Computed values

Formula & Case & Theory & Remark & Log10 of the reaction probability per collision from the gas (300 °C, if the layer doesn't block it) \\
\hline
dissociation of adsorbed CH3OH into CH2OH* and H* on Ru(10-15) carrying 0.6 p-cymene per nm² & 1.69 nm² cell, cymene: p-cymene & harmonic transition-state theory on optB88-vdW//rev-vdW-DF2 & the same calculation in rev-vdW-DF2 missed its lab check on clean surfaces' barriers; the search may have missed a lower arrangement of the layer; any barrier to entering the layer is left out & -0.1 \\
bond-breaking step MoO2Br2* → MoO2Br* + Br* on hydrogen-precovered molybdenum (321), 10.8 H nm⁻² & cell cross-section 1.11 nm^2 & harmonic transition-state theory on RPBE//rev-vdW-DF2 & the layer rearranges into a higher form than its reference, and a lower one may exist; may be too fast, as any rise to the separated fragments isn't counted & 0.0 \\
reaction Rh(C2H4)2(Cp)* → Rh(C2H4)2* + (Cp)* on Rh(211) precovered with 7.9 O per nm² & cell cross-section 1.78 nm^2 & harmonic transition-state theory on rev-vdW-DF2 & this method missed its lab check on clean surfaces' barriers; the layer rearranges into a higher form than its reference, and a lower one may exist; only an estimate, as no saddle converged; may be too fast, as any rise to the separated fragments isn't counted & 0.0 \\
elementary step Ir(acac)(CO)2(ads) → Ir(acac)(CO)(ads) + CO(ads) on CH3-precovered Ir(211) (6.6 CH3/nm²) & 1.82 nm² cell, acac: acetylacetonate & harmonic transition-state theory on RPBE//rev-vdW-DF2 & may be too fast, as any rise to the separated fragments isn't counted & -29.5 \\